First-principles data

[DFT-r2SCAN] Sc2AuAl3 in Pmm2: crystal density = 5.531 g/cm3, average nearest-neighbour interatomic distance = 2.710 Å, length of lattice vector a = 3.231 Å, unit-cell parameter b = 4.450 Å, unit-cell edge length c = 7.680 Å, average distance from the Au site to its 3 nearest neighbors = 2.552 Å
[optB88-vdW] Pb2SnZnS4 in No. 6: average volume per atom = 27.8 A^3/atom